When nitrogen substituting for oxygen in amorphous indium gallium zinc oxide (In:Ga:Zn = 1:1:2) is calculated with DD-PBE0 (remark: a learned potential made the glass; not checked against measurements, and a related check on crystals missed; a single hole may be bound too weakly), the standard deviation over sites of the effective correlation energy U is 0.45 eV.
When N on O's site in amorphous In-Ga-Zn oxide (In:Ga:Zn = 4:1:1) is calculated with DD-PBE0 (remark: a learned potential made the glass; not checked against measurements, and a related check on crystals missed; a single hole may be bound too weakly), the standard deviation over sites of the effective correlation energy U is 0.61 eV.